{"compound": "In3GaAl4N6P2", "space_group": "Cm", "method": "PBEsol", "Ga2Al2N3P–In2Al2N3P mixing energy (Cmm2 endmembers as reference) [meV/atom]": 14.27}